Calculated properties

W3S5Se, neutral W vacancy (next to 5 S and 1 Se) in a sheet, 27-atom cell, from the pure elements | PET-OMat-S+D3(BJ) (machine-learned potential) | defect formation energy: 5.66 eV
cesium platinum bromide (Cs2PtBr6), thin (110)-oriented layer, about 8 Å thick, with H for the outermost Br | hybrid DFT (HSE06) | calculated minimum direct band gap: 3.701 eV
Cd2Zn2Sn3GeO12 (R3) | MACE-MPA-0 (machine-learned potential) | elastic constant C44: 8.40 GPa | highest Γ-point phonon frequency of the simulation cell: 606.7 cm^-1 | enthalpy of mixing ΔH_mix from the R3 end members CdZnSn2O6 and CdZnGe2O6: 11.84 meV atom⁻¹ | ν_H: 0.400
SnPbSeTe(11-20) slab (R3m), 8.8 Å film | TPSS | E_vac − E_CBM: 3.58 eV
hafnium niobium carbide (HfNbC2) (R-3m), (11-20) slab, 8.0 Å film | DFT-PBEsol | electronic DOS in a window of about ±0.2 eV centered on the Fermi energy: 0.279 states/eV per atom
Ti2CSi(010) slab (Pmc21), 14.1 Å film | RPBE | work function φ: 4.13 eV
gold antimonide (AuSb2) (Pa-3), substitutional Bi on the Sb site (Bi(Sb)), 1 in 16 | DFT (r2SCAN) (remark: doubtful: it includes the strain energy of another functional's geometry) | energy of substitution: 0.12 eV
manganese chromium oxide (MnCr2O4) (I41md) | DFT-PBEsol | largest local spin magnetic moment μ_spin: 4.199 μ_B